Calculated properties

crystal	space group	case	method	remark	result	experimental value
Al3PAs2	Imm2	C substituting for P, 1 in 5	LDA	-	lattice constant a 3.876 Å; lattice constant b 11.67 Å; lattice constant c 5.518 Å; mean distance from the doped site to its 4 nearest neighbours 1.975 Å; change in volume per atom -3.634 %	-
trigonal MoTiS3Te	P3m1, trigonal	Sb dopant on a S site (site 1 of 3), 16.7% Sb	LDA	-	net spin moment of the cell 0.001 μB; largest spin moment on one atom 0.000 μB	-
orthorhombic NiPt2Pd3Si3	Amm2, orthorhombic	-	r2SCAN	-	volume 13.8 Å³ per atom	-
orthorhombic SrSnS3	Pnma, orthorhombic	(010) facet, 5.8 Å film	PBE0@PBE	-	theoretical smallest direct gap 3.341 eV	-
CrFeSb2	P-3m1	(10-10) surface, 10.2 Å film	PBEsol	-	net magnetic moment 0.99 μB per atom	-
SrZrAs2	R-3m	neutral Zr-on-Sr antisite, 28-atom cell	PBE+rVV10L	-	density of states within about 0.4 eV of the Fermi level 0.251 states/eV per atom	-
hexagonal ordered W0.5Mo0.5Te2	P-6m2, hexagonal	neutral W vacancy, 24-atom cell, from the pure elements	LDA	doubtful: it includes the strain energy of another functional's geometry	formation energy 2.32 eV	-
KCl	-	(110) facet, 13.3 Å film	BLYP	-	ionization potential 5.58 eV	KCl (Fm-3m): ionisation energy 8.72 eV (photoelectric threshold)
rhombohedral ordered Sn0.75Si0.25O2	R-3, rhombohedral	Sb dopant on a Sn site, 1 in 6	PBE	doubtful: the moment doesn't fit the electron count, so bands are partly filled on this k-mesh	net spin moment of the cell 0.531 μB; largest spin moment on one atom 0.130 μB	-
monoclinic Se5S	C2, monoclinic	neutral antisite Se on the S sublattice, 36-atom cell, Se-rich	PET-OMat-S+D3(BJ) (machine-learned potential)	-	formation energy 0.02 eV	-
tetragonal BiCuSeO	P4/nmm, tetragonal	Br dopant on a Se site, 1 in 8	PW91	-	theoretical gap between filled and empty levels 0.000 eV	-
rhombohedral GeSiCSn	R3m, rhombohedral	(11-20) facet, 5.6 Å film	BLYP	-	work function 4.38 eV	-